Computed values

[rev-vdW-DF2] cleavage of hydrogen from surface-bound CH3CH(CH3)NH2, with CH3CH(CH2)NH2 and H both staying adsorbed, on NiAl(100) terminated by aluminum (remark: not checked against measurements): reaction energy for separately adsorbed reactants and products = -0.78 eV
[DD-RSH-CAM] hafnon (hafnium silicate), Na replacing Si: distance between Na and its nearest neighbor O in the 0 charge state = 1.95 Å, Δr(Na) from the lattice site, q = 0 = 1.45 Å, distance between Na and its nearest neighbor O in the -2 charge state = 1.95 Å, Δr(Na) from the lattice site, q = -2 = 0.20 Å, distance between Na and its nearest neighbor O in the -3 charge state = 1.95 Å, Δr(Na) from the lattice site, q = -3 = 0.01 Å
[DFT-HSE06] rutile magnesium fluoride, Nb replacing Mg: maximum stable charge state, q_max = 3 e, lowest charge state that is stable = 0.00 e
[DFT (LDA)] 3-layer stack of α-In2Se3-type Ga2Se3 (fourfold side down) in AbBcA BcCaB CaAbC stacking, site order: bottom to top, uppercase = anion (remark: not checked against measurements; rough, as the gap is nearly or fully closed): dipole potential step (upper vacuum relative to lower vacuum) = -2207.3 mV, 2D sheet polarization normal to the plane (positive toward the top) = -19.544 pC/m
[r²SCAN+rVV10] HfO2:(Sc,Mo) in the polar Pca2₁ phase, on 12.5% and 6.25% of cation sites respectively, stress-free cell, one SQS of composition Hf26Sc4Mo2O64, uniform +P to -P reversal, polar ↔ spacer layers (remark: another path to the same state is lower): transition-state volume per cation = 35.00 Å³, theoretical energy gap (at the transition state) = 2.5 eV
[DFT-HSE06] interstitial O near the interface of amorphous HfO2 on amorphous In2O3, 5.0 Å into the amorphous In2O3 from interface 2, bonded to 2 In + 1 O at charge +2, bonded to 3 In at charge -2 (remark: one site in one model): total spin magnetisation in charge state -2 = 0.00 μB, shortest bond length of the O atom, to In, charge state -2 = 2.122 Å, intrinsic atomic orbital (IAO) partial charge of O in charge state -2 = -0.83 e
[DFT-r2SCAN] a-InGaZnO4 obtained at a quenching rate of 3 K ps⁻¹, Ga atom (bonded to 4 O; 3.52 Å from the defect) at interstitial H (charge +1; as a hydroxyl; nearest metals Ga at 2.4 Å, Zn at 2.5 Å, In at 2.9 Å, Zn at 3.0 Å and Ga at 3.3 Å) (remark: such values missed their lab check; a learned potential made the glass; the sign means little, as η is near 1): ⁷¹Ga QCC (C_Q) = 12.7 MHz, quadrupolar asymmetry = 0.92
[r²SCAN ΔSCF on r²SCAN+rVV10 geometries] clean bixbyite In2O3(111) surface, Ti atom (in Cl3Ti; bonded to 3 Cl, and to 3 O of the surface) of reacted TiCl4 (split into Cl3Ti (on In and O) and Cl (on In)), 0.56 nm⁻² coverage (remark: not checked against measurements; other products may be lower; less sure for a transition metal in a compound): initial-state part of BE(Ti 2p3/2) − BE(2p3/2 of Ti bonded to 4 Cl in TiCl4 gas) = -0.39 eV
[DFT-PBEsol] Sc-doped, O-deficient tetragonal HfO2 (P42/nmc) with Sc on 6.25% of cation sites and compensating vacancies on 1.56% of O sites, polar-phase (001) in-plane lattice, ε_∥ = -2%, this phase in its lowest-energy epitaxial orientation, single quasirandom Hf30Sc2O63 supercell (remark: the same calculation in r2SCAN+rVV10 missed its lab check): ΔE relative to the polar Pca2_1 film = 47.0 meV per formula unit
[PBEsol on HSE06 geometries] wurtzite GaN in P63mc, Be on Ga's site next to Be on Ga's site, charge -1, spin 1/2, about Cs symmetry, nucleus: N with 4 Ga at 1.94 to 1.96 Å, 3.0 Å from the atom with the most spin, mean of 2 alike: isotropic ¹⁴N hfcc = 3.00 MHz, axial part b of the ¹⁴N hyperfine interaction (A∥ = a_iso + 2b) = 2.20 MHz, ¹⁴N NQCC = -0.14 MHz, atomic spin population (Voronoi partitioning) = 0.040 electrons
[harmonic transition-state theory on rev-vdW-DF2] reaction Ti(NH3)CpCl2* → Ti(NH3)CpCl* + Cl* on N/Ti-terminated TiN(100) (remark: this method missed its lab check on barriers): log10 of the forward rate constant in s⁻¹ at 200 °C = 10.6, log10 of the forward rate constant in s⁻¹ at 300 °C = 10.9, log10 of the forward rate constant in s⁻¹ at 400 °C = 11.2
[PBEsol ΔSCF on r²SCAN+rVV10 geometries] hydroxylated (0001) surface of wurtzite ZnO with 5.6 bridging OH groups per nm², C atom (bonded to 3 H and N; one of 2 alike) of intact adsorbed SiMe3(NMe2), 0.92 nm⁻² coverage (remark: its lab check passed, but had no case like this; the slab has an unscreened polarization field; the slab's own field lowers the top's lines by roughly 0.2 eV against the substrate's; a bond of the surface opens): C 1s binding energy (referenced to the vacuum level of the adsorbate-free surface, calibrated to one measured line) = 289.22 eV
[DFT-r2SCAN] bcc Mo(110) / ThSi2-type LaSi2(100) junction, stacking from bottom to top, 26:3 coincidence cell, strain ≤ 1.4%, close-packed rows rotated by 7° from one crystal to the next (remark: this method missed its lab check; an idealized interface; a layer is distorted or partly rebuilt; a lower structure may exist): Mo/LaSi2 work of adhesion, Mo lower and LaSi2 upper = 2.84 J m⁻²
[PBEsol ΔSCF on r²SCAN+rVV10 geometries] bare In0.5Ga0.5As (110) substrate, C atom (bonded to 3 H and N; one of 4 alike) of intact adsorbed SiMe2(NMe2)2, 0.69 nm⁻² coverage (remark: not checked against measurements; the alloy is an ordered stand-in): C 1s photoemission peak shift on the binding-energy scale, taking C coordinated to 3 H and one N in vapor-phase SiMe2(NMe2)2 as zero = -0.25 eV
[r²SCAN+rVV10] short-circuited Mo(110)/HfO2(001)/Mo(110) capacitor with a polar Pca2_1 film, 8 cation planes thick, bcc Mo strained to fit the film, abrupt single-domain model, polarization counted from cubic fluorite, with 1/2 O added for each outermost cation at its top interface, polarized toward the top interface (remark: not checked against measurements; includes any change in the interface's reconstruction): formation energy of the O-rich interface from the stoichiometric one, referenced to O2 at 0 K without correction = -4.38 eV per O added
[r²SCAN on HSE06 geometries] m-hafnium oxide, Zr-N pair (Zr_Hf–N_O), charge +2, spin 1/2, on the O site with 3 Hf at a mean 2.08 Å, about C1 symmetry, nucleus: Hf with 6 O at 2.05 to 2.23 Å and 1 N at 2.24 Å, 2.24 Å from the atom with the most spin (remark: the isotropic part lacks core polarization): ¹⁷⁷Hf Fermi contact hyperfine interaction = -17.3 MHz, axial part (A∥ − A_iso)/2 of the ¹⁷⁷Hf hyperfine tensor = -0.85 MHz
[RPBE//rev-vdW-DF2] cleavage of AlHI* into AlH* and I* on Al/Cu-terminated η2-CuAl(001) (setting with b shortest and a longest) (remark: this method puts whole depositions too far uphill): reaction energy for separately adsorbed reactants and products = -0.16 eV
[r²SCAN ΔSCF on r²SCAN+rVV10 geometries] clean hexagonal La2O3(0001), Cl atom (in ClF; bonded to F, and to La of the surface) of reacted ClF3 (split into ClF (on La) and 2 × F (on La)), 0.83 nm⁻² coverage (remark: not checked against measurements; other products may be lower): initial-state part of BE(Cl 2p3/2) − BE(2p3/2 of Cl bonded to 3 F in ClF3 gas) = -4.43 eV
[harmonic transition-state theory on rev-vdW-DF2] surface step MoBr4* + H* → MoBr3* + HBr* on the Si-terminated (112) surface of tetragonal MoSi2 with 7.3 pre-adsorbed H per nm², simulation cell of 1.24 nm² in the surface plane (remark: this method missed its lab check on clean surfaces' barriers; the surface itself rearranges; the layer rearranges into a higher form than its reference, and a lower one may exist; only an estimate, as no saddle converged; may be too fast, as any rise to the separated fragments isn't counted): log₁₀(k_1/s⁻¹), forward step, per site with θ = 1 for each adsorbed reactant, T = 200 °C = -5.9, log₁₀(k_1/s⁻¹), forward step, per site with θ = 1 for each adsorbed reactant, T = 300 °C = -2.4, log₁₀(k_1/s⁻¹), forward step, per site with θ = 1 for each adsorbed reactant, T = 400 °C = 0.1
[r²SCAN+rVV10//rev-vdW-DF2] N(CH3)2 on Al-terminated Al3Ti(110) with 8.6 C atoms per nm² preadsorbed, simulation cell of 1.4 nm² in the surface plane (remark: the same calculation in rev-vdW-DF2 missed its lab check on clean surfaces; the surface itself rearranges; the layer rearranges into a lower form than its reference; the layer has a lower arrangement that the search missed; may include a further rebuilding of the surface): reaction energy to form it from the gases CH4, NH3 and H2 = -0.34 eV, ΔE_ads relative to the clean surface (positive = weaker adsorption) = -1.29 eV
[DFT-HSE06] interstitial H defect in the near-interface region of a HfO2/SiO2/Si0.75Ge0.25(001) stack with the Si0.75Ge0.25 strained to match Si, 1.4 Å into the amorphous SiO2 from interface 4, the lower (001) face of Si0.75Ge0.25 against SiO2, bonded to 1 Si at charge +1, bonded to 1 Si at charge -1 (remark: one site in one model; its rebonding leaves an atom further out short of a bond; this method missed its lab check): vertical transition level relative to the valence band maximum of Si0.75Ge0.25, q = 0 → +1 = 0.05 eV, structural relaxation energy after vertical charging, q = 0 to q = +1 = 0.13 eV, ΔQ (+1/0) = 3.1 amu^½ Å
[DFT-HSE06] O vacancy with 2 neighboring O replaced by 2 N, near the a-La2O3/a-SiO2 interface, 0.5 Å from interface 1 on the amorphous La2O3 side (remark: one site in one model): total spin magnetisation in charge state +2 = 0.00 μB
[DFT-HSE06] near-interface Si dangling bond (back-bonds: 2 Si, 1 O) + S, HfO2/SiO2/Si(001), depth 0.6 Å in the Si, upper (001) face against SiO2, interface 1 (remark: one site in one model; the passivant also bonds to other atoms): total spin magnetisation in charge state +1 = 0.00 μB, shortest bond length of the S atom, to Si, charge state +1 = 2.184 Å, intrinsic atomic orbital (IAO) partial charge of S in charge state +1 = -0.28 e
[r²SCAN + T-matrix and Boltzmann transport] rutile SnO2 in P42/mnm, Mg on Sn's site, charge -1, 1 unpaired electron, no free-carrier scattering, 1e20 defects/cm³, averaged over directions (remark: this method missed its lab check on dopants that give free carriers; the defect's scattering is probably a little low; leaves out scattering by the defect's spin or reorientation; the change in the bonds probably reaches beyond the atoms calculated; sensitive to a small gap between the defect's levels): κ_lat(200 K) = 46.9 W/m·K, κ_lat(400 K) = 24.9 W/m·K, κ_lat(600 K) = 17.1 W/m·K
[binary-encounter-Bethe (BEB) theory on Hartree-Fock orbitals with an ωB97M-V threshold] gaseous ScH, name: scandium monohydride (remark: not checked against measurements; its ionization threshold is unsure; a ground state's spin is unsure; spin-contaminated): σ_ion (total, electron impact, 70 eV) = 6.03 Å²
[r²SCAN+rVV10] otherwise hydrogen-terminated Si(110) surface, band of the antisymmetric deformation of SiH3 bonded to Si (2 modes per cell) at the reacting site after the step SiH3CH3(g) → SiH3* + CH3* (at two bonded surface atoms (bare Si and bare Si)), lateral cell size 1.3 nm² (remark: not checked against measurements; the product may have lower forms): I_IR per cell (E ⊥ surface) = 2.2 km/mol
[rev-vdW-DF2//r²SCAN+rVV10] initially clean Rh(100) after adsorption of 7.0 Br atoms per nm², removal of one surface atom as Rh(g), lateral cell area of 1.15 nm² (remark: not checked against measurements; an upper bound; its electronic state is in doubt; r2SCAN+rVV10's magnetism here may be an artefact): energy cost of removal at the easiest site found, with any ligands abstracted from the surface = 6.13 eV
[DFT-r2SCAN] a-In–Ga–Zn–O with cation ratio In:Ga:Zn = 2:3:1, O atom (bonded to 4 Ga; 3.78 Å from the defect) at interstitial H (charge -1; as a hydroxyl; nearest metals Ga at 2.6 Å, Ga at 2.6 Å, Ga at 2.8 Å, Ga at 3.4 Å and Zn at 3.4 Å) (remark: such values missed their lab check; a learned potential made the glass; it may ionize in a larger cell; metals trap two of the electrons, and in HSE06 such forms are almost never as stable as charge +1; the sign means little, as η is near 1): ¹⁷O quadrupolar coupling constant C_Q = 2.55 MHz, quadrupolar asymmetry = 0.99
[DFT-r2SCAN] excess Ru atom in non-crystalline TiSi2O6, q = 0, ensemble mean over amorphous models, lowest-energy site in each (remark: not checked against measurements; a learned potential made the glass): dissolution energy relative to bulk Ru = 3.33 eV, solution energy relative to a free Ru atom = -2.95 eV
[DFT-r2SCAN] Mo2N in I41/amd, free-standing 1.19 nm thick (001) film, 18 atomic layers (remark: this method missed its lab check on elements' work functions): Φ = 3.57 eV
[B2GP-PLYP-D3(BJ)//ωB97X-D3(BJ)] gaseous Ru(vtms)(CO)4, name: tetracarbonyl(vinyltrimethylsilane)ruthenium (remark: not checked against measurements): IE_v = 8.31 eV, adiabatic ionization energy = 7.52 eV, adiabatic electron affinity = 0.78 eV, vertical detachment energy of the anion = 1.91 eV
[DFT-r2SCAN] a-In–Ga–Zn–O with cation ratio In:Ga:Zn = 3:1:1, In atom (neighbours O at 2.04, 2.05, 2.09, 2.10 and 2.45 Å; nearest metal Ga at 2.92 Å; 2.27 Å from the defect) at an O vacancy (charge +2; the missing O was bonded to 2 In and 1 Ga; nearest metals Ga at 1.7 Å, In at 2.1 Å, In at 2.3 Å, In at 3.2 Å and Ga at 3.3 Å) (remark: not checked against measurements; a learned potential made the glass; without the cell's charged background, about 0.2 eV higher per unit of positive charge; with the core hole its sign may differ): ΔE_B(In 1s, initial state) with respect to the pristine-film In average = 0.33 eV, initial-state ΔBE(In 1s) vs. the same atom without the defect = 0.62 eV